formula	system	theory	remark	result
P42/mnm phase of SnO2 containing 1.1×10²¹ iodine atoms per cm³ in place of 2.08% of its oxygen atoms	neutral-dopant supercell, cell held at the pristine r2SCAN lattice, mirror-only site symmetry, spin-orbit coupling omitted	r2SCAN	not checked against measurements; another form is close in energy, and other methods may prefer it	free electrons per dopant 1
P42/mnm SnO2 containing 5.7×10²⁰ As atoms/cm³ in place of 2.08% of the Sn atoms	periodically repeated neutral dopants, lattice constants fixed at the undoped r2SCAN values, no SOC	r2SCAN	not checked against measurements	free electrons per dopant 1
InAlP2 (P-4m2) with Si on 12.5% of the Al sites (1.4×10²¹ cm⁻³)	ordered alloy, periodic array of neutral dopants, at the undoped r2SCAN lattice, no spin-orbit coupling	TASK on r²SCAN geometries	not checked against measurements	free electrons per dopant 1
tin-doped BAs (F-43m) with a dopant concentration of 5.7×10²⁰ atoms/cm³ (1.56% of the boron replaced)	periodically repeated neutral dopants, lattice constants fixed at the undoped r2SCAN values, no SOC	HSE06 on r²SCAN geometries	not checked against measurements	free electrons per dopant 1; calculated undoped host band gap 1.821 eV
MgZnO2 (Pmc21) with Mo on 3.12% of the Mg sites (6.6×10²⁰ cm⁻³)	ordered alloy, periodic array of neutral dopants, at the undoped r2SCAN lattice, site symmetry 1, no spin-orbit coupling	r2SCAN	not checked against measurements; another form is close in energy, and other methods may prefer it; one dopant per cell can't show mixed charge states	free electrons per dopant 1
2H-WSe2 (P63/mmc) with a substitutional Cl_Se density of 5.0×10²⁰ cm⁻³ (1.56% of the Se sublattice)	bulk layered structure, periodically repeated neutral impurities, r2SCAN+rVV10 lattice of the pure host, spin-orbit coupling not included	r²SCAN on r²SCAN+rVV10 geometries	not checked against measurements; one dopant per cell can't show mixed charge states	free electrons per dopant 1
GaSb (F-43m) with S on 3.12% of the Sb sites (5.5×10²⁰ cm⁻³)	periodic array of neutral dopants, at the undoped r2SCAN+rVV10 lattice, no spin-orbit coupling	r2SCAN	not checked against measurements	free electrons per dopant 1
antimony-doped diamond (Fd-3m, 0.781% of C sites substituted, 1.4×10²¹ cm⁻³)	periodically repeated neutral dopants, lattice constants fixed at the undoped r2SCAN values, no SOC	r2SCAN	not checked against measurements	free electrons per dopant 1